amorphous SiO2 between Mo(110) electrodes with 1.8 more O per nm², O atom (bonded to 2 Si at 1.65 Å with an angle of 123°; 2.9 Å from the defect's centre; 3.3 Å into the amorphous SiO2 from the electrode's outer plane) at C on O's site (1.4 Å outside the electrode's outer plane) in a stack / PBEsol ΔSCF on r2SCAN geometries (remark: atoms' shifts narrowly missed their lab check; one small model of the interface; the stack has a lower, rebuilt form) / core-level O 1s binding-energy shift (relative to the same atom without the defect) -0.53 eV / initial-state part of the O 1s shift (relative to the same atom without the defect) -0.33 eV / final-state (screening) part of the O 1s shift (relative to the same atom without the defect) -0.20 eV